Compound & Space group & Case & Theory & Remark & Result & experiment \\
\hline
Zr$_{2}$PbBaO$_{6}$ & Imm2 & - & r2SCAN & - & volume 15 Å³ per atom & - \\
MnCo4Tl2In & Pmmm & - & HSE06 & doubtful: the cell isn't fully relaxed & volume 17 Å³ per atom & - \\
GaIrRuTi & F$\bar{4}$3m & - & PBEsol+SOC & - & DOS near E$_{F}$ (about ±0.2 eV) 0.125 states/eV per atom & - \\
In2Ge2Ga2Te3Se3 & Amm2 & - & PET-MAD-S 1.6 (machine-learned potential) & - & max. Γ phonon freq. (computed cell) 180.5 1/cm & - \\
IrBaSiO$_{6}$ & P312 & +2% strain along the [11$\bar{2}$0] axis, no transverse cell relaxation & r2SCAN & - & lowest zone-centre optic mode frequency (negative when imaginary) 84.96 1/cm & - \\
LaNiSi & I41md & - & HSE06 & - & DOS near E$_{F}$ (about ±0.2 eV) 0.530 states/eV per atom & - \\
rutile-type ZrO$_{2}$ & - & pressurized to 2 GPa & r2SCAN & - & lattice parameter along the a axis 4.851 Å; lattice parameter c 3.254 Å; density 5.343 g/cm³; mean nearest-neighbor separation 2.097 Å; minimum first-shell distance around O 2.097 Å; first-shell O bond distance (max.) 2.104 Å & ZrO2 (phase not stated) at ambient pressure: density = 5.75 g/cm³ (ceramic, listed as bulk density) \\
ordered Cd$_{0.5}$Hg$_{0.25}$Mg$_{0.25}$Te & Pmm2 & - & r2SCAN & - & hole effective mass m$_{h}$* harmonically averaged over directions 0.229 m₀ & - \\